At the r²SCAN+rVV10 level, Au(111) on In2O3(11−20) (corundum structure) shows an interfacial spacing d of 2.07 Å.
At the r²SCAN+rVV10 level, the KAuO2(011) [Pmmm]/InSb(110) [F-43m] interface shows a work of interfacial separation of 0.54 J/m2, a minimum interfacial distance of 2.38 Å and an interfacial dipole of -0.93 eV.
According to r²SCAN+rVV10 with HSE06 band edges, F-43m ZnSe(110) on F-43m AlP(110) (remark: this method missed its lab check) has a CBO (ZnSe − AlP) of 0.11 eV.
According to r²SCAN+rVV10, the CuTe(001) [Pmmn]/CaF2(111) [Fm-3m] interface has a minimum interfacial distance of 3.38 Å and an interfacial dipole of -0.21 eV.
According to r²SCAN, H interstitial at the Pt(311)/GaN(10-10) interface (0.67×10¹⁴ per cm²) (remark: an idealized interface; this method failed its lab check on Si and Ge) has a change in electron barrier height upon doping of -0.05 eV.
According to r²SCAN+rVV10, Fm-3m PbF2(110) on Pm-3m KZnF3(110) has a work of interfacial separation of 0.77 J/m2, a minimum interfacial distance of 2.03 Å and an interfacial dipole of -1.52 eV.
According to HSE06, Sn in place of Si at the interface of MoSi2(110) on Si(111) (1.95×10¹⁴ per cm²) (remark: a nearly equal site gives another shift; an idealized interface; the same calculation in r2SCAN failed its lab check) has a change in electron barrier height upon doping of -0.07 eV.
According to r²SCAN, NbB2 on GaN(0001) has an interfacial energy of 0.38 J/m2.
According to r²SCAN+rVV10, the Bi4Se3(0001) [R-3m]/MgPdF6(0001) [R-3] interface has a minimum interfacial distance of 2.74 Å and an interfacial dipole of -3.38 eV.
At the r²SCAN+rVV10 level, the ThN(100) [Fm-3m]/Mg3NF3(100) [Pm-3m] interface (remark: this method failed a lab check: work of separation) shows a work of interfacial separation of 0.95 J/m2.
According to dielectric-dependent PBE0, Si3Ge covered by TiO2 (remark: a learned potential made the glass; this method failed its lab check) has a calculated forbidden gap width of the dielectric of 4.660 eV.
At the r²SCAN with HSE06 band edges level, RuAl on AlGaSb2(001) (remark: this method failed a lab check: a barrier's change between two contacts on one III–V crystal; this method failed a lab check: a barrier's change between two nitrides or other such compounds on Si or Ge) shows a Φ_Bn of 0.59 eV and a Φ_Bp of 0.26 eV.